Relaxed structures from a DFT study of a free-standing 1.22 nm thick (101) film of Al3Zr (I4/mmm); D023 structure, 25 atomic layers, both faces Al-terminated and cut 0.49 Å above the next Al layer

They can include metastable forms, forms that only their symmetry keeps from distorting, and reference structures, such as a clean host or a free molecule. Many lattices were held, and may come from another functional.

A film (19 Al and 6 Zr atoms), relaxed in PBEsol:
25
Lattice="3.998 0 0 1.999 8.8363 0 0 0 26.7" pbc="T T F"
Al 3.998 2.444 7.492
Al 1.999 4.533 8.058
Al 3.998 6.458 8.53
Zr 1.999 8.69 8.899
Al 1.999 1.851 9.363
Zr 3.998 3.836 10.009
Al 1.999 6.013 10.438
Al 3.998 8.133 10.848
Al 3.998 1.363 11.357
Al 1.999 3.431 11.914
Al 3.998 5.562 12.376
Zr 1.999 7.781 12.87
Al 1.999 0.904 13.35
Zr 3.998 2.865 13.83
Al 1.999 5.083 14.324
Al 3.998 7.214 14.786
Al 3.998 0.445 15.343
Al 1.999 2.512 15.852
Al 3.998 4.632 16.262
Zr 1.999 6.809 16.691
Al 3.998 8.795 17.337
Zr 3.998 1.956 17.801
Al 1.999 4.187 18.17
Al 3.998 6.112 18.642
Al 1.999 8.201 19.208

A film (19 Al and 6 Zr atoms), relaxed in r2SCAN:
25
Lattice="3.998 0 0 1.999 8.8363 0 0 0 26.7" pbc="T T F"
Al 3.998 2.483 7.468
Al 1.999 4.537 8.045
Al 3.998 6.445 8.532
Zr 1.999 8.697 8.865
Al 1.999 1.86 9.336
Zr 3.998 3.837 10.005
Al 1.999 6.008 10.431
Al 3.998 8.126 10.83
Al 3.998 1.361 11.344
Al 1.999 3.437 11.915
Al 3.998 5.563 12.381
Zr 1.999 7.781 12.865
Al 1.999 0.904 13.35
Zr 3.998 2.864 13.835
Al 1.999 5.082 14.319
Al 3.998 7.208 14.785
Al 3.998 0.448 15.356
Al 1.999 2.52 15.87
Al 3.998 4.637 16.269
Zr 1.999 6.808 16.695
Al 3.998 8.785 17.364
Zr 3.998 1.948 17.835
Al 1.999 4.2 18.168
Al 3.998 6.108 18.655
Al 1.999 8.162 19.232
